Calculated properties

amorphous InGaZnO4 cooled from the melt at 270 K/ps, In atom (bonded to 5 O; 3.39 Å from the defect) at interstitial H (charge -1; as a hydroxyl; nearest metals Zn at 2.4 Å, Zn at 2.5 Å, Ga at 2.5 Å, Zn at 2.9 Å and Zn at 3.1 Å) | DFT-r2SCAN (remark: such values missed their lab check, which had only other elements; a learned potential made the glass; metals trap two of the electrons, and in HSE06 such forms are almost never as stable as charge +1) | indium-115 quadrupolar coupling C_Q -145 MHz | asymmetry ηQ of the quadrupole coupling tensor 0.84
amorphous In-Ga-Zn-O (In:Ga:Zn = 5:1:6), In atom (bonded to 5 O; 3.85 Å from the defect) at interstitial H (charge -1; as a hydroxyl; nearest metals Zn at 2.1 Å, In at 2.4 Å, Zn at 2.5 Å, Zn at 2.6 Å and Zn at 2.9 Å) | DFT-r2SCAN (remark: such values missed their lab check, which had only other elements; a learned potential made the glass; the structure isn't a minimum in HSE06; it may ionize in a larger cell; metals trap two of the electrons, and in HSE06 such forms are almost never as stable as charge +1; includes a lasting rearrangement of the glass) | indium-115 quadrupolar coupling C_Q 107 MHz | asymmetry ηQ of the quadrupole coupling tensor 0.78
amorphous In-Ga-Zn oxide (In:Ga:Zn = 4:2:3), In atom (neighbours O at 2.02, 2.14, 2.19, 2.26 and 2.29 Å; H at 1.94 Å; nearest metal In at 3.07 Å; 1.94 Å from the defect) at an O vacancy holding two H (charge +2; as one H on metal and a hydroxyl; the missing O was bonded to 3 In and 1 Zn; nearest metals In at 2.0 Å, Zn at 2.1 Å, In at 2.3 Å, In at 2.7 Å and Ga at 3.1 Å) | LAK on r²SCAN geometries (remark: such values missed their lab check, which had only other elements; a learned potential made the glass; the sign means little, as η is near 1) | indium-115 quadrupolar coupling C_Q 215 MHz | asymmetry ηQ of the quadrupole coupling tensor 0.91
amorphous In-Zn oxide (In:Zn = 1:1), In atom (with a share of the trapped electrons; neighbours O at 2.25, 2.26, 2.31, 2.33 and 2.50 Å; nearest metal Zn at 3.04 Å; 2.6 Å from the defect) at interstitial H (charge -1; as a hydroxyl; nearest metals In at 2.6 Å, Zn at 2.6 Å, In at 2.6 Å, Zn at 2.7 Å and In at 2.9 Å) | DFT-r2SCAN (remark: such values missed their lab check, which had only other elements; a learned potential made the glass; it may ionize in a larger cell; metals trap two of the electrons, and in HSE06 such forms are almost never as stable as charge +1) | indium-115 quadrupolar coupling C_Q -160 MHz | asymmetry ηQ of the quadrupole coupling tensor 0.80
In2O3 in the amorphous phase, In atom (bonded to 5 O; 3.78 Å from the defect) at an O vacancy holding one H (charge +1; as H on metal; the missing O was bonded to 3 In; nearest metals In at 2.0 Å, In at 2.2 Å, In at 2.5 Å, In at 3.2 Å and In at 3.7 Å) | HSE06 on r²SCAN geometries (remark: such values missed their lab check, which had only other elements; a learned potential made the glass) | indium-115 quadrupolar coupling C_Q -323 MHz